DFT results

| Crystal | Space group | Case | Functional | Remark | Isotropic part of the ⁷⁵As hyperfine interaction [MHz] | Axial component T of the As-75 hyperfine tensor (A∥ = a_iso + 2T) [MHz] |
|---|---|---|---|---|---|---|
| GaAs | - | V_As, charge +2, spin 1/2, about C3v symmetry, nucleus: As with 4 Ga at 2.45 to 2.46 Å, 6.03 Å from the atom with the most spin, mean of 6 alike | r2SCAN on HSE06 geometries | this charge is never the stable one; the isotropic part lacks core polarization; in a test radical the isotropic part was over 25% off the all-electron value | 16.4 | 1.37 |
| AlN | - | As_Al, charge -1, spin 1/2, about Cs symmetry, nucleus: As with 2 N at 1.95 Å, part of the defect and with the most spin | DD-PBE0 on HSE06 geometries | this charge is never the stable one; the isotropic part lacks core polarization | 133 | 201 |
| baddeleyite-type HfO2 | - | As_Hf, charge 0, spin 1/2, about C1 symmetry, nucleus: As with 3 O at 1.79 to 1.81 Å, part of the defect and with the most spin | PBEsol on HSE06 geometries | this charge is never the stable one; the isotropic part lacks core polarization; in a test radical the isotropic part was over 25% off the all-electron value | 4398 | 66.4 |
| β-Ga2O3 | C2/m | As_O, charge 0, spin 1/2, on the O site with 3 Ga at a mean 1.91 Å, about Cs symmetry, nucleus: As with 3 Ga at 2.26 to 2.34 Å, part of the defect and with the most spin | PBEsol on HSE06 geometries | this charge is never the stable one; the isotropic part lacks core polarization; in a test radical the isotropic part was over 25% off the all-electron value | 241 | 206 |
| ZnO | - | As_Zn, charge +2, spin 1/2, about C3v symmetry, nucleus: As with 4 O at 1.79 to 1.86 Å, part of the defect and with the most spin | HSE06 | this charge is never the stable one; the isotropic part lacks core polarization; in a test radical the isotropic part was over 25% off the all-electron value | 4900 | 24.2 |
| alpha-quartz SiO2 | P3221 | F_O-As_Si pair, charge -1, spin 1/2, about C1 symmetry, nucleus: As with 3 O at 1.83 to 2.04 Å, part of the defect and with the most spin | DD-PBE0 on HSE06 geometries | this charge is never the stable one; the isotropic part lacks core polarization | 290 | 300 |
| sapphire (Al2O3) | - | As_Al, charge -3, spin 1/2, about C1 symmetry, nucleus: As with 2 O at 1.99 to 2.01 Å, part of the defect and with the most spin | PBEsol on HSE06 geometries | this charge is never the stable one; the isotropic part lacks core polarization; in a test radical the isotropic part was over 25% off the all-electron value | -69.5 | 225 |
| GaN | - | As_N, charge +1, spin 1/2, about C1 symmetry, nucleus: As with 4 Ga at 2.28 to 2.36 Å, part of the defect and with the most spin | r2SCAN on HSE06 geometries | the isotropic part lacks core polarization; in a test radical the isotropic part was over 25% off the all-electron value | -3.67 | 138 |
| beta-Si3N4 | - | As_N, charge +1, spin 1/2, on the N site with 3 Si at a mean 1.73 Å, about C3h symmetry, nucleus: As with 3 Si at 2.18 Å, part of the defect and with the most spin | r2SCAN on HSE06 geometries | this charge is never the stable one; the isotropic part lacks core polarization; in a test radical the isotropic part was over 25% off the all-electron value | 138 | 254 |
| Si | - | As_i, charge 0, spin 1/2, about Cs symmetry, nucleus: As with 3 Si at 2.27 to 2.71 Å, part of the defect and with the most spin | PBEsol on HSE06 geometries | the isotropic part lacks core polarization; in a test radical the isotropic part was over 25% off the all-electron value | 9.92 | 102 |
| monoclinic ZrO2 | - | As_O, charge +2, spin 1/2, on the O site with 3 Zr at a mean 2.09 Å, about C1 symmetry, nucleus: As with 1 O at 1.90 Å and 3 Zr at 2.58 to 2.86 Å, part of the defect and with the most spin | r2SCAN on HSE06 geometries | this charge is never the stable one; the isotropic part lacks core polarization; in a test radical the isotropic part was over 25% off the all-electron value | 171 | 207 |
| cubic diamond (C) | - | As_C, charge 0, spin 1/2, about C3v symmetry, nucleus: As with 4 C at 1.77 to 1.79 Å, part of the defect and with the most spin | r2SCAN on HSE06 geometries | the cell is far too small for this state; the isotropic part lacks core polarization; in a test radical the isotropic part was over 25% off the all-electron value | 13.2 | 26.4 |